{"compound": "Sr₂SiSe₂S₂", "space_group": "P2₁/m", "method": "r2SCAN+rVV10", "energy above hull [meV/atom]": 0.0, "cohesive energy [eV/atom]": 4.64, "density [g/cm³]": 3.95}